Computed values

According to HSE06, RuCo₂NiGe₂ [P3m1] (remark: doubtful) has a formation enthalpy of -0.18 eV per atom. According to SevenNet-l3i5 (machine-learned potential), CdFe2O4 [Imma] has a lowest Γ-point phonon frequency excluding acoustic modes (imaginary reported as negative) of 64.77 cm-1. According to PBE+U, Gd₁₀CoSnSb₄ [I422] has a maximum local spin moment of 7.240 μB. According to LAK, Pb2MgSe3 [Immm] (remark: doubtful: it includes the strain energy of another functional's geometry) has a formation enthalpy of -0.84 eV per atom. At the TPSS level, TlAuSe [P4/nmm] (remark: doubtful: it includes the strain energy of another functional's geometry) shows a formation enthalpy of -0.07 eV per atom. According to PET-OMat-S (machine-learned potential), MgHg₂Zn₂Te₅ [F222] has an atomic volume of 33.4 Å^3/atom. At the PET-OMat-S (machine-learned potential) level, EuCoGe3 [I4mm] shows an atomic volume of 18.6 Å^3/atom. At the HSE06 level, GeHfO₃ [Pm3̄m] shows a cell length a of 4.076 Å, a theoretical density of 7.337 g cm⁻³, a mean nearest-neighbour distance of 2.207 Å, a minimum distance from Ge to its nearest neighbors of 2.882 Å and a distance from Ge to its farthest first-shell neighbor of 2.882 Å. According to rVV10, C₁₀H₁₀I₄N₂Pt [C2/m] (remark: doubtful) has a directionally averaged hole effective mass (harmonic mean) of 1.407 m0. According to r²SCAN, IrAl₈ [I4/mmm] (P = 10 GPa) has a cell length a of 8.157 Å, a lattice constant c of 3.832 Å, a theoretical density of 5.316 g cm⁻³, a mean nearest-neighbour distance of 2.660 Å, a minimum distance from Al to its nearest neighbors of 2.642 Å and a distance from Al to its farthest first-shell neighbor of 2.809 Å. At the r2SCAN-L level, Hf4CuAl [P4/mmm] shows a density of states within about 0.2 eV of the Fermi energy of 0.680 states/eV per atom. According to rVV10, C₂₆H₁₈Se₂ [P1̄] (P = 0.5 GPa) (remark: doubtful: the cell isn't fully relaxed) has a directionally averaged hole effective mass (harmonic mean) of 3.414 m0. According to HSE06, Zr3TaIn2C2 [P3m1] has a calculated bandgap of 0.00 eV. At the LDA level, LaAu₄Al₃ [P4/mmm] (remark: doubtful: it includes the strain energy of another functional's geometry) shows a formation enthalpy of -0.59 eV per atom. At the LDA level, TaSe₂ [Fmm2] (biaxial ε∥ = +2%, (010) plane) shows a density of states within about 0.2 eV of the Fermi energy of 0.872 states/eV per atom and an avg. Fermi velocity vF of 2.546 10⁵ m/s. At the HSE06 level, Sc₂GaAlN₄ [I4̄] ([110] axis strained uniaxially by -3%) shows a calculated minimum direct band gap of 4.039 eV. At the PBEsol level, Fe₄CoIn₂ [R3̄m] shows a net magnetic moment μ of 1.44 μB per atom. According to PBEsol, Pd2CuGa [P4/mmm] has an atomic volume of 13.5 Å^3/atom. According to PBEsol, Cu2GeSe3 [Cm] has an average nearest-neighbor distance at the 4-coordinate Se site of 2.410 Å. According to r²SCAN, Pu3Al [P4mm] (+1.2% biaxial strain in the (001) plane) has a density of states within about 0.4 eV of the Fermi energy of 1.337 states/eV per atom and a maximum local spin moment of 4.484 μB. According to HSE06, Ga₃AlN₂As₂ [P3m1] has a formation enthalpy of -0.27 eV per atom. At the r²SCAN level, Sn₅Ge₃O₈ [P4mm] (biaxial ε∥ = +1.5%, (001) plane) shows an electron effective mass of 0.26 m0. According to OFR2, TaOsAgO₆ [P312] has a density of states within about 0.2 eV of the Fermi energy of 0.343 states/eV per atom, a spin polarization ratio near the Fermi energy of 68.85 % and a maximum local spin moment of 1.365 μB. Experiment gives ZrSi2 (orthorhombic, Cmcm) a formation enthalpy of -0.5507 eV/atom (298 K). According to r2SCAN+SOC, ZrSi2 [P6222] has a formation enthalpy of -0.50 eV per atom. At the PBEsol level, Cu₂PbS₂Te [Imm2] (P = 0.5 GPa) shows a density of states within about 0.2 eV of the Fermi energy of 0.725 states/eV per atom. At the LDA+U level, SrMg₅ [P6/mmm] shows a density of states within about 0.2 eV of the Fermi energy of 0.559 states/eV per atom. At the optB88-vdW level, Pd3Hf [Pm-3m] shows a density of states within about 0.2 eV of the Fermi energy of 0.365 states/eV per atom and an avg. Fermi velocity vF of 2.456 10⁵ m/s. At the LDA level, Au3Cd2AsO6 [C2/m] (remark: doubtful: it includes the strain energy of another functional's geometry) shows a formation enthalpy of -0.95 eV per atom. At the r²SCAN level, FePd₂Co₂Pt₄ [Cm] (using the FeCu₂Co₂Pt₄ cell parameters) shows a density of states within about 0.2 eV of the Fermi energy of 0.618 states/eV per atom, a spin polarization ratio near the Fermi energy of -32.44 % and a maximum local spin moment of 3.304 μB. According to PBEsol0, Ta2MoO8 [Cmm2] has a calculated bandgap of 3.16 eV. At the PET-OMat-S (machine-learned potential) level, Cs₂Ag₂HfSe₄ [C222] shows a shear modulus (VRH average) of 10.40 GPa, a VRH Young's modulus of 26.36 GPa, a Poisson's ratio from the Hill-averaged bulk and shear moduli of 0.267, a speed of sound (longitudinal, polycrystalline) of 2.459 km/s, a polycrystalline transverse sound velocity of 1.386 km/s and a θD from elastic constants of 142.8 K. At the HLE16 level, zircon-type LuVO4 [I41/amd] (+0.5% uniaxial strain along [110]) shows an electron effective mass of 1.63 m0.